When In2PSb [P-4m2] is calculated with PBE, the formation energy from the elements is -0.13 eV/atom.